Calculated properties

Formula; Space group; Case; Method; Defect formation enthalpy ΔHf [eV]
monoclinic BiBaO3; C2/m; neutral oxygen vacancy (VO), under oxygen-rich conditions; r²SCAN; 1.76
magnesium scandium aluminum oxide MgScAlO4; P2/m; neutral oxygen vacancy (VO), under oxygen-rich conditions; HSE; 6.31
Cu3AsS4; P-43m; neutral copper vacancy (VCu), under copper-rich conditions; r²SCAN; 0.75
yttrium indium nitride Y3InN; Cmcm; neutral nitrogen vacancy (VN), under nitrogen-rich conditions; r²SCAN; 4.14
Ga2ZnGeN4; I-42m; neutral gallium vacancy (VGa), under gallium-rich conditions; r²SCAN; 7.39
lanthanum iridium germanide La3IrGe2; Pnma; neutral lanthanum vacancy (VLa), under lanthanum-rich conditions; GGA-PBEsol; 3.29
La4Ti5Si4O22; C2/m; neutral O vacancy, O-rich; r²SCAN; 5.62
AgScPo2; P3m1; neutral silver vacancy (VAg), under silver-rich conditions; r2SCAN+rVV10; -0.61